Calculations on the (0001) surface of Y$_2$Zr$_7$O$_2$N$_8$ (R$\bar{3}$m) with r2SCAN yield an E$_{surf}$ of 0.20 J m-2. Calculations on the (101) surface of NaIn$_3$Se$_3$ (Pnnm) with r2SCAN+rVV10 yield an E$_{surf}$ of 0.47 J m-2. Calculations on the (10$\bar{1}$0) surface of LiSrAs (P6$_3$/mmc) with r2SCAN+rVV10 yield an E$_{surf}$ of 0.89 J m-2. Calculations on the (10-13) surface of ScHf2N (P3m1) with r2SCAN yield an E$_{surf}$ of 1.80 J m-2. Calculations on the (201) surface of Hf$_2$TaSi$_2$ (P4/mbm) with r2SCAN yield an E$_{surf}$ of 2.32 J m-2. With r2SCAN, we obtain for the (0001) surface of RuIr3Te8 (P-3m1) an E$_{surf}$ of 0.21 J m-2. With r2SCAN+rVV10, we obtain for the (310) surface of CdBe$_4$Te$_5$ (I$\bar{4}$) an E$_{surf}$ of 0.61 J m-2. With r2SCAN+rVV10, we obtain for the (101) surface of VO$_2$F (P4/n) an E$_{surf}$ of 0.20 J m-2. With r2SCAN, we obtain for the (20$\bar{2}$1) surface of Ba$_3$Si$_6$O$_9$N$_4$ (P3) an E$_{surf}$ of 1.40 J m-2. With r2SCAN, we obtain for the (31$\bar{2}$) surface of Ti$_4$WC$_4$N (C2/m) an E$_{surf}$ of 1.59 J m-2. With PBEsol, we obtain for the (221) surface of FeNb$_2$O$_3$ (P4/mmm) an E$_{surf}$ of 1.80 J m-2. Calculations on the (10-10) surface of Na3As (P63/mmc) with r2SCAN+rVV10 yield an E$_{surf}$ of 0.40 J m-2. Calculations on the (10$\bar{1}$1) surface of MgPdTeO$_6$ (P321) with r2SCAN (remark: may be polar) yield an E$_{surf}$ of 1.32 J m-2. With r2SCAN, we obtain for the (10$\bar{1}$4) surface of LiScTe$_2$ (R$\bar{3}$m) an E$_{surf}$ of 0.31 J m-2. Calculations on the (11$\bar{2}$) surface of ScAg$_3$Hg$_2$ (C2/m) with r2SCAN yield an E$_{surf}$ of 0.78 J m-2. Calculations on the (010) surface of LaY$_2$W$_2$N$_7$ (Cmc2$_1$) with r2SCAN yield an E$_{surf}$ of 1.22 J m-2.